Simulation summary

Crystal	Symmetry	Functional	Resistivity ρ at 300 K [μΩ cm]	lab value
NaHo3Ni4B16	I-4m2, tetragonal	DFT (r2SCAN)	40	-
CrB-type ScSi	Cmcm	DFT (PBEsol)	17	resistivity = 30 μΩ cm (293 K)
B2 RhGa	Pm-3m, cubic	DFT (r2SCAN)	13	-
MgRhTe	F-43m, cubic	DFT (r2SCAN)	21	-
MgNiGe	P4/nmm, tetragonal	DFT (PBEsol)	15	-
B2 LuPd	-	DFT (PBEsol)	8	-
LiPt3Zn2H	P4/mmm, tetragonal	DFT (PBEsol)	4	-
LiScB2C2	P-6m2, hexagonal	DFT (r2SCAN)	12	-
Th3RhAl5	P-62m, hexagonal	DFT (PBEsol)	38	-
PrPd2Si2	I4/mmm, tetragonal	DFT (r2SCAN)	14	-
MgNiZnSi	P6_3mc, hexagonal	DFT (r2SCAN)	13	-
MgHfCdB3	P-3m1	DFT (r2SCAN)	12	-